First-principles data

[HSE06] monoclinic Na₂ZrS₃ (P2₁/m): calculated least direct gap = 2.27 eV
[r2SCAN+U] cubic CaCoO₂ (Fd3̄m): calculated least direct gap = 2.49 eV
[HSE06] monoclinic Pt₄Se₃Cl₂ (C2/c): calculated least direct gap = 1.61 eV
[r2SCANh] hexagonal Na₂LiAs (P6₃/mmc): calculated least direct gap = 1.45 eV, density = 2.48 g/cm³
[HSE06] monoclinic RbBiO₂ (C2/c): calculated least direct gap = 2.96 eV
[r2SCANh] orthorhombic FrAuO₂ (Cmcm): calculated least direct gap = 3.26 eV, density = 7.28 g/cm³, energy above competing phases = -135 meV/atom
[r2SCAN] NiRuSe4 (P21/c): calculated least direct gap = 0.31 eV
[HSE06] KRaCl3 (Cmcm): calculated least direct gap = 6.16 eV
[HSE06] rhombohedral rubidium tin trichloride (R3m): calculated least direct gap = 2.42 eV
[HSE06] orthorhombic manganese sulfate (Pmn2₁): calculated least direct gap = 6.37 eV, density = 3.56 g/cm³; vs observed: MnSO4 (α, Cmcm): density 3.47 g/cm³ (X-ray density, from lattice constants)
[HSE06] rhombohedral Li₅ZnSnSb (R3m): calculated least direct gap = 1.25 eV
[r2SCAN] BaLaCo2O6 (P4/nmm): calculated least direct gap = 0.51 eV